Calculated properties

At the MACE-MPA-0 (machine-learned potential) level, AlPt2Si2 (space group C2/m, #12) (remark: without LO-TO splitting) shows a top zone-centre optical mode of 414 cm-1.